First-principles data

When the (001) surface of monoclinic CaLaAgTe3 (space group P2_1/m) (9.5 Å slab) is calculated with LDA, the ionization potential (IP) is 5.23 eV.
We ran r2SCAN on the (001) surface of monoclinic RhCo (space group C2/m) (12.9 Å slab) and found that its electronic density of states near the Fermi level (within about 0.2 eV) is 0.960 states/eV per atom, its degree of spin polarisation around EF is -49.68 % and its largest atomic spin magnetic moment is 2.168 μB.
When the (101) surface of tetragonal BaMg2Bi2 (space group I4/mmm) (13.2 Å slab) is calculated with mBEEF (remark: doubtful: it includes the strain energy of another functional's geometry), the surface formation energy is 0.49 J m-2.
We ran HISS on the (100) surface of tetragonal EuPdGe3 (space group I4mm) (6.6 Å slab) and found that its E_vac − EF is 4.13 eV.
We ran LDA on a N-on-S substitution in cubic Cu3AsS4 (space group P-43m) (1-in-16 replacement) and found that its electronic density of states near the Fermi level (within about 0.4 eV) is 0.428 states/eV per atom.
We ran HSE06 on the (001) surface of trirutile-type NiTa2O6 (4.5 Å slab) and found that its calculated Eg is 2.28 eV.
We ran MS-PBEl on a neutral Hf-on-Ca antisite (site 1 of 2) in Ca2HfZrSb4 (space group P2/m) (32-atom cell, from the pure elements) (remark: doubtful: it includes the strain energy of another functional's geometry) and found that its ΔEf is 1.54 eV.
When the (10-10) surface of hexagonal Mg3Y3Au2Ga (space group P-62m) (13.1 Å slab) is calculated with HSE06, the E_vac − EF is 3.25 eV.
We ran WC on the (100) surface of tetragonal MoAl (space group P4/nmm) (4.8 Å slab) and found that its electronic density of states near the Fermi level (within about 0.2 eV) is 0.848 states/eV per atom.
When the neutral Li interstitial in tetragonal Cs2Rb2OBr2 (space group I4/mmm) (vs. pure elements, 35 atoms/cell) is calculated with PBEsol, the ΔEf is 0.56 eV.
When the (11-20) surface of Fe2CoNi (space group R3m) (4.9 Å film) is calculated with HSE06, the calculated Eg is 0.00 eV.
When the (010) surface of orthorhombic CrPdAs (space group Pnma) (5.7 Å slab) is calculated with PBEsol, the magnetization M is 1.03 Bohr magnetons per atom.
When a thin film exposing the (100) face of SrPd2Sb2 (roughly 14 Å in thickness, outermost Pd sites occupied by Ni) is calculated with PBEsol, the E_vac − EF is 3.97 eV.
We ran r2SCAN+rVV10 on an Ag-on-Rh substitution in rhombohedral LaRhSn2 (space group R-3m) (1-in-8 replacement) and found that its substitution energy E_sub is 0.97 eV.
We ran N12 on orthorhombic Sr2Al2O5 (space group Ima2) and found that its calculated Eg is 3.23 eV.
We ran HSE06 on the (311) surface of atokite (Pd3Sn) (3.6 Å slab) and found that its calculated Eg is 0.00 eV.